Simulation summary

Mg₂Rh₂Si(100) surface (P4/mbm, tetragonal), 9.1 Å film
functional: HSE06
remark: doubtful: it includes the strain energy of another functional's geometry
surface energy: 1.97 J m⁻²